Calculated properties

Task: estimate the r2SCAN meta-GGA result for AgGaSnSiP4 (space group Pc).
Answer: atomic volume 21.4 Å3/atom

Task: estimate the HSE06 hybrid DFT result for Th10Sn3O26 (space group P2/c).
Answer: ΔE_f -3.47 eV/atom